DFT results

Calculations on SrCaOsH6 in F-43m, #216 with LDA yield a theoretical widest gap near the Fermi level of 2.411 eV and a theoretical gap between filled and empty levels of 2.411 eV.

Calculations on the point defect Mg_{Zn} in ZnO (1 in every 18 substituted) with PBEsol yield a lattice constant a of 3.239 Å, a lattice constant c of 5.222 Å, a mean distance from the doped site to its 4 nearest neighbours of 1.968 Å and a change in volume per atom of 0.013 %.